In2Si2O7 in C2/m (-1.6% uniaxial strain along [010]) was studied in r2SCAN meta-GGA, where its static dielectric constant equals 8.7.